InScN2 (Pmmm) by PBEsol → electron effective mass m* 0.32 m_e
SnIn2S5 (P1) by mBJ → electron effective mass m* 0.47 m_e
SrKAs (F-43m) by r2SCAN → electron effective mass m* 0.22 m_e
Na2SiN2 (C2/m) by r2SCAN → electron effective mass m* 0.27 m_e